Computed values

Calculations on La<sub>3</sub>O<sub>4</sub>I [P4/mmm] with r2SCAN+D3(BJ)-ATM yield a lowest zone-center optical phonon frequency (negative if imaginary) of 44.61 cm^-1, a ⟨ε<sub>∞</sub>⟩ of 4.370, a long-wavelength refractive index n<sub>∞</sub> averaged over polarisation directions of 2.090 and a double refraction (n<sub>e</sub> − n<sub>o</sub>) of -0.146.